## NBT (#146)
r²SCAN results
CBM effective mass: 1.46 m_e

## Zr₂N₂O (#139), +1% biaxial strain parallel to (100)
GLLB-SC results
remark: doubtful
CBM effective mass: 0.44 m_e